DFT results

1. Ta3W (R-3m), neutral H interstitial, 32-atom cell, W-rich: DFT (PBEsol) ΔE<sub>f</sub> -0.30 eV